First-principles data

With r2SCAN, we obtain for Sc3AlN (Pm-3m) an average volume per atom of 17.1 Å³ per atom.
Calculations on Pt₂HfGe₂ (I4/mmm) with HSE06 yield an average volume per atom of 17.4 Å³ per atom.
With PBEsol, we obtain for Sc₄La₃BiO₁₂ (P1) (+2% biaxial strain in the (001) plane) an average volume per atom of 13.5 Å³ per atom.
With PET-OMAD-S (machine-learned potential), we obtain for Al2GaB2P5 (Cm) (+1.5% uniaxial strain along [010]) an average volume per atom of 16.5 Å³ per atom.